Simulation summary

(111) cleavage with Os replacing Al atoms at the fracture plane in Al (Fm-3m) (1 Os per 4 primitive in-plane unit cells (planar density 3.63 × 10¹⁴ cm⁻²), electrically neutral cell, fracture plane between layers 2.30 Å apart, Os inside the crystal before fracture) was studied in DFT (r2SCAN) (remark: estimated from the stress that remains), where its out-of-plane expansion at the sheet equals -0.12 Å.